Simulation summary

Within RPBE, diffusion of Ti along the Σ11 (113)[1-10] symmetric tilt GB in fcc Rh (remark: the same calculation in r2SCAN missed its lab check) is found to have a migration barrier of the pair of substitutional Ti and a vacancy on Rh sites (along [1-10]) of 0.81 eV and a migration barrier of the pair of substitutional Ti and a vacancy on Rh sites (along [33-2]) of 1.65 eV. Ti diffusion along the coincidence interface of Rh(111) with Ta-terminated WC-type TaN(0001) (matched at 16:13 surface cells, rotated by 13.9°, TaN strained by 1.5% and 1.5%) was studied in r2SCAN meta-GGA (remark: this method missed its lab check; an idealized interface), where its migration barrier of the pair of substitutional Ti and a vacancy on Rh sites (along [-101]) equals 1.81 eV and its migration barrier of the pair of substitutional Ti and a vacancy on Rh sites (along [1-21]) equals 1.81 eV.